Calculated properties

crystal & symmetry & case & method & CBM depth below vacuum [eV] \\
\hline
double perovskite Sr$_{2}$ZnWO$_{6}$ & P2$_{1}$/c & (010)-oriented surface, 11.2 Å thick layer & r2SCAN & 3.8 \\
SiGe & Cm & (010)-oriented surface, H-terminated 5.9 Å slab & PBE0@PBE & 2.7 \\